Computed values

monoclinic hafnia [P2_1/c], N_O-N_O, charge -1, spin 1/2, on the O site with 4 Hf at a mean 2.20 Å and the O site with 4 Hf at a mean 2.20 Å, about Ci symmetry, nucleus: O with 4 Hf at 2.14 to 2.26 Å, 2.78 Å from the atom with the most spin, mean of 2 alike | hybrid DFT (HSE06) (remark: this charge is never the stable one) | principal component of A(¹⁷O) with the smallest absolute value -1.59 MHz | ¹⁷O principal hyperfine coupling constant (middle by magnitude) -1.65 MHz | ¹⁷O principal hyperfine coupling constant (largest in magnitude) -9.70 MHz | core contribution to the ¹⁷O Fermi contact term 2.03 MHz
alpha-quartz silicon dioxide [P3_221], Ag_i, charge 0, spin 1/2, about C2 symmetry, nucleus: O with 2 Si at 1.63 to 1.64 Å and 1 Ag at 2.36 Å, 2.36 Å from the atom with the most spin, mean of 2 alike | hybrid DFT (HSE06) (remark: this charge is never the stable one) | principal component of A(¹⁷O) with the smallest absolute value -18.1 MHz | ¹⁷O principal hyperfine coupling constant (middle by magnitude) -18.1 MHz | ¹⁷O principal hyperfine coupling constant (largest in magnitude) -23.3 MHz | core contribution to the ¹⁷O Fermi contact term 0.89 MHz